Simulation summary

LiH(100) deposited on LiCoO2(0001), lattice match 3; r2SCAN+rVV10 with HSE06 band edges; barrier height for holes going from the film to the substrate: 1.39 eV; barrier height for electrons going from the substrate to the film: 1.10 eV
PbF2(110) deposited on BaZnF4(010); r2SCAN+rVV10 with HSE06 band edges; barrier height for holes going from the film to the substrate: 1.43 eV; barrier height for electrons going from the substrate to the film: -0.310 eV
BaWO4(101) deposited on KAgO(110); r2SCAN+rVV10 with HSE06 band edges; barrier height for holes going from the film to the substrate: -2.48 eV; barrier height for electrons going from the substrate to the film: 0.776 eV
Fm-3m ScN(100) on Ia-3 Sc2O3(100), fit 2; r2SCAN+rVV10 with HSE06 band edges; barrier height for holes going from the film to the substrate: 2.85 eV; barrier height for electrons going from the substrate to the film: -1.91 eV